{"compound": "amorphous In-Ga-Zn oxide (In:Ga:Zn = 2:1:3)", "system": "In atom (with a share of the trapped electrons; neighbours O at 2.12, 2.14, 2.14 and 2.25 Å; nearest metal In at 3.18 Å; 2.01 Å from the defect) at an O vacancy (charge 0; the missing O was bonded to 3 In; nearest metals In at 1.9 Å, In at 2.0 Å, In at 2.6 Å, Ga at 2.7 Å and Ga at 3.2 Å)", "method": "LAK ΔSCF on r2SCAN geometries", "remark": "not checked against measurements; a learned potential made the glass", "In 3d XPS binding energy shift vs. the mean over In atoms in the defect-free film [eV]": -0.64}
{"compound": "amorphous In-Ga-Zn oxide (In:Ga:Zn = 3:2:1)", "system": "In atom (with a share of the trapped electrons; neighbours O at 2.12, 2.21, 2.22 and 2.34 Å; H at 2.11 Å; nearest metal Ga at 2.53 Å; 1.82 Å from the defect) at an O vacancy holding one H (charge -1; as H on metal; the missing O was bonded to 2 In and 1 Ga; nearest metals Ga at 1.7 Å, In at 1.8 Å, In at 2.2 Å, Ga at 3.1 Å and Ga at 3.4 Å)", "method": "r2SCAN ΔSCF", "remark": "not checked against measurements; a learned potential made the glass; it may ionize in a larger cell; metals trap two of the electrons, and in HSE06 such forms are almost never as stable as charge +1; without the cell's charged background, about 0.2 eV higher per unit of positive charge", "In 3d XPS binding energy shift vs. the mean over In atoms in the defect-free film [eV]": -0.48}
{"compound": "indium zinc oxide (amorphous, 2 In per 1 Zn)", "system": "In atom (neighbours O at 2.11, 2.12, 2.21 and 2.22 Å; H at 1.79 Å; nearest metal In at 3.24 Å; 1.79 Å from the defect) at an O vacancy holding two H (charge +2; as one H on metal and a hydroxyl; the missing O was bonded to 4 In; nearest metals In at 1.9 Å, In at 2.4 Å, In at 2.5 Å, In at 2.9 Å and Zn at 3.5 Å)", "method": "LAK ΔSCF on r2SCAN geometries", "remark": "not checked against measurements; a learned potential made the glass; without the cell's charged background, about 0.2 eV higher per unit of positive charge", "In 3d XPS binding energy shift vs. the mean over In atoms in the defect-free film [eV]": 0.30}
{"compound": "amorphous In-Ga-Zn oxide (In:Ga:Zn = 10:1:1)", "system": "In atom (neighbours O at 2.09, 2.09, 2.12, 2.18, 2.32 and 2.35 Å; nearest metal Ga at 3.03 Å; 2.92 Å from the defect) at interstitial H (charge +1; as a hydroxyl; nearest metals In at 2.8 Å, In at 2.9 Å, In at 2.9 Å, In at 3.0 Å and In at 3.0 Å)", "method": "r2SCAN ΔSCF", "remark": "not checked against measurements; a learned potential made the glass; includes a lasting rearrangement of the glass; without the cell's charged background, about 0.2 eV higher per unit of positive charge", "In 3d XPS binding energy shift vs. the mean over In atoms in the defect-free film [eV]": -0.26}
{"compound": "indium gallium oxide (amorphous, 3 In per 1 Ga)", "system": "In atom (with a share of the trapped electrons; neighbours O at 2.06, 2.10, 2.24 and 2.32 Å; nearest metal In at 2.66 Å; 5.21 Å from the defect) at interstitial H (charge -1; as a hydroxyl; nearest metals In at 2.5 Å, In at 2.5 Å, In at 2.8 Å, In at 3.0 Å and In at 3.3 Å)", "method": "r2SCAN ΔSCF", "remark": "not checked against measurements; a learned potential made the glass; it may ionize in a larger cell; metals trap two of the electrons, and in HSE06 such forms are almost never as stable as charge +1; includes a lasting rearrangement of the glass; without the cell's charged background, about 0.2 eV higher per unit of positive charge", "In 3d XPS binding energy shift vs. the mean over In atoms in the defect-free film [eV]": -0.35}
{"compound": "indium zinc oxide (amorphous, 1 In per 3 Zn)", "system": "In atom (neighbours O at 2.08, 2.09, 2.17, 2.26, 2.28 and 2.28 Å; nearest metal Zn at 3.01 Å; 2.67 Å from the defect) at interstitial H (charge +1; as a hydroxyl; nearest metals Zn at 2.4 Å, Zn at 2.5 Å, In at 2.6 Å, In at 2.7 Å and In at 2.7 Å)", "method": "LAK ΔSCF on r2SCAN geometries", "remark": "not checked against measurements; a learned potential made the glass; without the cell's charged background, about 0.2 eV higher per unit of positive charge", "In 3d XPS binding energy shift vs. the mean over In atoms in the defect-free film [eV]": -0.23}
{"compound": "indium gallium oxide (amorphous, 1 In per 1 Ga)", "system": "In atom (with a share of the trapped electrons; neighbours O at 2.14, 2.18, 2.20 and 2.51 Å; nearest metal Ga at 2.67 Å; 1.65 Å from the defect) at an O vacancy (charge 0; the missing O was bonded to 1 In and 2 Ga; nearest metals Ga at 1.5 Å, In at 1.6 Å, Ga at 2.6 Å, Ga at 3.3 Å and In at 3.4 Å)", "method": "HSE06 ΔSCF on r2SCAN geometries", "remark": "not checked against measurements; a learned potential made the glass", "In 3d XPS binding energy shift vs. the mean over In atoms in the defect-free film [eV]": -0.06}
{"compound": "SiO₂ on InGaZnO₄ (both amorphous)", "system": "In atom (bonded to 6 O at 2.03 to 2.27 Å; bonded to the added O; 4.6 Å into the amorphous InGaZnO4 from the interface) at interstitial O (charge -2; 3.6 Å into the amorphous InGaZnO4 from the interface) in a stack", "method": "HSE06 ΔSCF", "remark": "atoms' shifts narrowly missed their lab check; one small model of the interface; includes a wider rearrangement of the stack", "In 3d chemical shift from the average binding energy in the bulk-like region of the amorphous InGaZnO₄ in the absence of the defect [eV]": -1.06}
{"compound": "amorphous In-Ga-Zn oxide (In:Ga:Zn = 4:1:1)", "system": "In atom (neighbours O at 2.07, 2.14, 2.19, 2.25, 2.29, 2.37 and 2.55 Å; nearest metal In at 3.02 Å), defect-free, quenched sample 7", "method": "LAK ΔSCF on r2SCAN geometries", "remark": "not checked against measurements; a learned potential made the glass", "In 3d XPS binding energy shift vs. the mean over In atoms in the defect-free film [eV]": -0.09}
{"compound": "indium gallium oxide (amorphous, 2 In per 1 Ga)", "system": "In atom (neighbours O at 2.08, 2.12, 2.17, 2.20, 2.21 and 2.62 Å; nearest metal Ga at 3.13 Å; 2.52 Å from the defect) at an O vacancy (charge +2; the missing O was bonded to 3 In and 1 Ga; nearest metals In at 2.4 Å, Ga at 2.5 Å, In at 2.5 Å, In at 2.6 Å and Ga at 3.3 Å)", "method": "LAK ΔSCF on r2SCAN geometries", "remark": "not checked against measurements; a learned potential made the glass; includes a lasting rearrangement of the glass; without the cell's charged background, about 0.2 eV higher per unit of positive charge", "In 3d XPS binding energy shift vs. the mean over In atoms in the defect-free film [eV]": 0.07}
{"compound": "amorphous In-Ga-Zn oxide (In:Ga:Zn = 2:1:2)", "system": "In atom (with a share of the trapped electrons; neighbours O at 2.21, 2.22, 2.34 and 2.64 Å; nearest metal Ga at 3.09 Å; 1.89 Å from the defect) at an O vacancy (charge 0; the missing O was bonded to 2 In and 1 Zn; nearest metals In at 1.9 Å, Zn at 2.3 Å, Zn at 2.6 Å, In at 2.7 Å and Zn at 3.2 Å)", "method": "HSE06 ΔSCF on r2SCAN geometries", "remark": "not checked against measurements; a learned potential made the glass; it may ionize in a larger cell", "In 3d XPS binding energy shift vs. the mean over In atoms in the defect-free film [eV]": -0.86}
{"compound": "low-density amorphous structure of InGaZnO₄ at 4.75 grams per cubic centimetre", "system": "In atom (with a share of the trapped electrons; neighbours O at 2.07, 2.30 and 2.31 Å; nearest metal In at 2.80 Å; 1.41 Å from the defect) at an O vacancy with one H 3.0 Å away (charge -1; as H on metal; the missing O was bonded to 2 In and 1 Zn; the metals nearest to the vacant site are In at 1.4 Å, In at 2.4 Å, Zn at 2.6 Å, Ga at 3.1 Å and In at 3.7 Å)", "method": "r2SCAN ΔSCF", "remark": "not checked against measurements; a learned potential made the glass; metals trap two of the electrons, and in HSE06 such forms are almost never as stable as charge +1; without the cell's charged background, about 0.2 eV higher per unit of positive charge", "In 3d XPS binding energy shift vs. the mean over In atoms in the defect-free film [eV]": -0.46}